At the r²SCAN+rVV10 level, the FeS2 (100)/SrO2 (001) interface shows an interfacial work of separation of 0.388 J m⁻², a minimum distance across the interface d_min of 2.78 Å and an interface dipole of 0.127 eV.

According to r²SCAN+rVV10, the ZrTe2/MoS2 monolayer contact has a work of separation without relaxation of 0.268 J m⁻², an interfacial spacing of 3.49 Å, a contact work function of 5.04 eV and a vacuum-level shift ΔE_vac upon sheet adsorption of 0.0116 eV.

At the r²SCAN+rVV10 level, the Cu2CdSnS4 (001)/YN (100) interface shows an interfacial work of separation of 1.02 J m⁻², a minimum distance across the interface d_min of 1.94 Å and an interface dipole of 1.17 eV.

At the r²SCAN+rVV10 level, the Rb3AuO (100)/SrTiO3 (100) interface, coincidence cell 2 shows a minimum distance across the interface d_min of 1.74 Å.

According to r²SCAN+rVV10, the Na (111)/LuVO4 (110) interface (remark: this method failed a lab check: work of separation) has an interfacial work of separation of 0.918 J m⁻².

At the r²SCAN+rVV10 level, the ZnSnAs2 (101)/AlWO4 (20-1) interface shows an interfacial work of separation of 0.526 J m⁻², a minimum distance across the interface d_min of 2.04 Å and an interface dipole of -0.903 eV.

At the r²SCAN+rVV10 level, the δ-NbN (100)/AlGaN2 (010) [wurtzite (10-10)] interface shows a minimum distance across the interface d_min of 1.94 Å and an interface dipole of -1.21 eV.

According to r²SCAN, rock-salt LaO (Fm-3m) has a net magnetization of 0.00 μ_B/atom.